With LDA, we obtain for the (110) surface of Hg2SSe in Pmc21 (3.7 Å film) (remark: doubtful: it includes the strain energy of another functional's geometry) an E_surf of 0.32 J/m2.

Calculations on the chalcopyrite CuTlSe₂ (110) surface (d_slab = 4.1 Å) with LDA yield an ionization potential (IP) of 5.07 eV.

Calculations on the (11-20) surface of Hg2Zn3S5 in R3m (7.8 Å film) with PBEsol yield an ionization potential (IP) of 5.89 eV.

Calculations on hexagonal Re1 S4 Sn1 in P6̄m2, hexagonal with PBE+D3(BJ) yield a density of electronic states g(E) within roughly 0.4 eV on either side of the Fermi level of 0.343 states/eV per atom.

Calculations on the (100) face of tetragonal potassium tetrafluoroaluminate (KAlF₄) in I4̄m2, tetragonal (d_slab = 11.0 Å) with HSE06@PBE yield an electron affinity of 2.41 eV.

With SevenNet-l3i5 (machine-learned potential), we obtain for InGaAlN3 in P21 a K_0 of 159 GPa.

In experiments on Mg (A3, P63/mmc), the Poisson's ratio is 0.291 (298 K). In experiments on Mg (P63/mmc), the shear modulus is 16.5 GPa (298 K) and the Young's modulus is 44.7 GPa. With MEAM (force field), we obtain for bcc magnesium a polycrystalline shear modulus in the Voigt-Reuss-Hill approximation of 18.68 GPa, a polycrystalline Young's modulus (Hill) of 48.05 GPa, an elastic tensor component C11 of 46.77 GPa, an elastic tensor component C12 of 32.85 GPa, an elastic tensor component C44 of 35.25 GPa and a Poisson's ratio from the Hill-averaged bulk and shear moduli of 0.286.

With LDA, we obtain for tetragonal Al1 B1 P2 in P4̄m2, tetragonal (remark: doubtful) an ε_∞ (isotropic average) of 10.18 and a long-wavelength index of refraction (isotropic average) of 3.191.

With revTPSS, we obtain for a (112̄0)-oriented slab of Bi2 Ca1 Mg2 (around 10 angstroms thick, outermost bismuth swapped out for nitrogen) (remark: doubtful: the gap is so narrow that the bands may be crossed or inverted) a theoretical E_g (direct) of 0.042 eV.

With r²SCAN, we obtain for a neutral Zr vacancy in HfZrSi2O8 in I-4m2 (48-atom cell) a M_tot per cell of 4 μB and a maximum local spin moment of 0.275 μB.

Calculations on neutral antisite indium on the aluminum sublattice in tetragonal Al2 Ga1 In1 Sb4 in I4̄2m, tetragonal (32-atom cell, μ_i = μ_i(pure element)) with LDA yield a ΔE_f of 0.24 eV.

With PBEsol, we obtain for an antimony-on-silicon substitution (5-fold site) in monoclinic Ca1 In2 Si2 in P2, monoclinic (1 of 12 replaced) a ΔE_sub of -0.52 eV.

With r²SCAN, we obtain for the tetragonal C1 N1 Ti4 (100) surface in I4̄m2, tetragonal (d_slab = 4.2 Å) a density of electronic states g(E) within roughly 0.2 eV on either side of the Fermi level of 0.747 states/eV per atom.

Calculations on cubic Co1 Ge1 Ru1 Zn1 in F4̄3m, cubic with PBEsol yield an average v_F of 5.419 10⁵ m/s, a polycrystalline shear modulus in the Voigt-Reuss-Hill approximation of 84.50 GPa, a polycrystalline Young's modulus (Hill) of 224.5 GPa, an elastic tensor component C11 of 322.9 GPa, an elastic tensor component C12 of 165.6 GPa and an elastic tensor component C44 of 88.65 GPa.

With RPBE, we obtain for the (110) surface of RbAu in Pm-3m (17.8 Å film) (remark: doubtful: it includes the strain energy of another functional's geometry) an E_surf of 0.09 J/m2.

With r²SCAN, we obtain for tetragonal K1 Ni2 Se2 in I4/mmm, tetragonal a density of electronic states g(E) within roughly 0.4 eV on either side of the Fermi level of 1.083 states/eV per atom.